{"compound": "NaBiO2", "space_group": "C2/c", "system": "(010) surface", "method": "DFT-r2SCAN", "ionization energy [eV]": 4.42}
{"compound": "NdNiSn", "space_group": "Pnma", "method": "linear response in r²SCAN", "electron-phonon coupling λ in r2SCAN": 0.53}
{"compound": "LiErS2", "space_group": "R-3m", "method": "r²SCAN+rVV10", "remark": "4f moments left out", "net magnetic moment [μB/atom]": 0.00}
{"compound": "AgMg2InTe4", "space_group": "I-42m", "system": "gap: HSE06, wavelength: 589, thickness: 500", "method": "an independent-particle absorption spectrum (r²SCAN+rVV10, shifted to HSE06's gap)", "calculated height of the onset of absorption above the band gap [eV]": 0.02, "refractive index at 589 nm": 3.00, "birefringence at 589 nm": 0.067}
{"compound": "Mn4Co3", "space_group": "R-3", "system": "(14-50) surface plane", "method": "DFT-r2SCAN", "surface energy [J/m2]": 2.35}
{"compound": "dehydroxylated pyrophyllite (Al2Si4O11)", "space_group": "P-1", "method": "DFT-HSE06", "calculated band gap [eV]": 6.12}
{"compound": "La3Pb2Br2", "space_group": "P-3m1", "system": "no spin", "method": "r²SCAN+rVV10", "volume [Å³/atom]": 38.0}
{"compound": "Ca5Y3Se8", "space_group": "R-3m", "method": "DFT-r2SCAN", "bulk modulus [GPa]": 63}
{"compound": "(NH4)2Cu(C2O4)2", "space_group": "P21/c", "method": "r²SCAN+rVV10", "calculated band gap [eV]": 1.91}
{"compound": "GdAgTe2", "space_group": "P-421m", "experiment": "GdAgTe2 (tetragonal, GdAgTe2 type): density 7.02 g/cm³ (X-ray)", "method": "DFT-HSE06", "calculated least direct gap [eV]": 1.55, "density [g/cm³]": 7.07, "energy above competing phases [meV/atom]": -2}
{"compound": "TiV2O4", "space_group": "Cmmm", "method": "r²SCAN+U", "density [g/cm³]": 4.59, "energy above competing phases [meV/atom]": 56}
{"compound": "Ba2AgO3", "space_group": "Immm", "method": "DFT-r2SCAN", "volume [Å³/atom]": 18.2}